DFT results

We ran HSE06 on r2SCAN+rVV10 geometries on ZrO2 (polar orthorhombic, No. 29) doped with Si and Sn on 3.12% and 3.12% of the cation sites respectively (zero stress, single Zr30SiSnO64 SQS, homogeneous polarization switching via Pbcm, O ions crossing the cation planes) (remark: not checked against measurements) and found that its ferroelectric switching barrier is 177.3 meV per formula unit.